{"compound": "V_O + NH complex near the a-ZrO2/a-Al2O3 interface", "system": "d_int = 0.1 Å (in a-Al2O3, from interface #1)", "method": "HSE06", "remark": "one site in one model; a metastable level; this method missed its lab check", "ε(+2/+1) − E_VBM, a-ZrO2 [eV]": 2.37, "ε(+1/0) − E_VBM, a-ZrO2 [eV]": 0.95}
{"compound": "O vacancy near the amorphous ZrO2/amorphous SiO2 interface", "system": "within a-SiO2, 5.6 Å beyond interface 2, first shell of 2 Si", "method": "r2SCAN", "remark": "one site in one model; a metastable level in HSE06; includes a wider rearrangement of the stack; the same calculation in HSE06 missed its lab check", "ε(+1/0) − E_VBM, a-ZrO2 [eV]": 1.53}